Within r²SCAN+rVV10, the (001) facet of cubic GeMn4S8 (F-43m, cubic) (film thickness 4.6 Å) (remark: doubtful: it includes the strain energy of another functional's geometry) is found to have a surface formation energy of 0.3 J/m^2. Within SevenNet-l3i5 (machine-learned potential), cubic GaLuOY6 (F-43m, cubic) is found to have a S-wave velocity of the polycrystalline material of 1.480 km/s and a θD from elastic constants of 168.8 K.